compound & space group & case & functional & remark & result \\
\hline
Ge4SeS3 & No. 2 & Pd-for-Ge substitution, an ordered alloy, on the 2i site with 2 S + 1 Se neighbours at a mean 2.48 Å & r2SCAN+rVV10 & - & Bader charge on Pd for defect charge state q = 0 0.30 e; Bader charge on Pd for defect charge state q = -1 0.16 e; Bader charge on Pd for defect charge state q = -2 0.00 e \\
InAl3P4 & No. 215 & Pd-for-In substitution, an ordered alloy & r2SCAN & this charge state isn't settled & Bader charge on Pd for defect charge state q = +1 0.01 e; Bader charge on Pd for defect charge state q = 0 0.05 e; Bader charge on Pd for defect charge state q = -1 -0.01 e \\